LDA gives a bilayer of H-MoSTe (Te-Mo-S from the bottom) on WSe2 in AbA AcA stacking (stacking sequence read from the bottom up, capital letters denote anions, lattice-matched by strain) (remark: not checked against measurements) an energy relative to AbA BaB stacking of 81.38 meV per unit cell, an interlayer spacing between the facing atomic planes of 3.938 Å and an electrostatic potential step (vacuum above minus below) of -1365.4 mV.
LDA gives a bilayer of H-WSTe (Te-W-S from the bottom) on WSe2 in AbA AcA stacking (stacking sequence read from the bottom up, capital letters denote anions, lattice-matched by strain) (remark: not checked against measurements) an energy relative to AbA BaB stacking of 83.05 meV per unit cell, an interlayer spacing between the facing atomic planes of 3.932 Å and an electrostatic potential step (vacuum above minus below) of -1311.8 mV.